Calculated properties

PBE gives InNaOS in #25 a theoretical band-gap energy of 0.18 eV. PBE predicts that NiIrRu2 in #25 (+1.5% uniaxial strain along [100]) has an electronic density of states near the Fermi level (within about 0.2 eV) of 1.250 states/eV per atom, an average band velocity magnitude at EF of 2.992 10⁵ m/s, a ΔE vs. the undeformed cell of 3.051 meV/atom and a uniaxial tensile stress (negative in compression) of 5.366 GPa. PBE gives La2ZrCo10Ni6 in R3m a net magnetic moment μ of 0.76 Bohr magnetons per atom. PBEsol gives GaB5P3As3 in P3m1 (+1.5% uniaxial strain along [0001], other dimensions held) an average nearest-neighbor distance of 2.050 angstrom, a smallest first-neighbour distance of gallium of 2.318 angstrom and a d_max from Ga to its first coordination shell of 2.446 angstrom.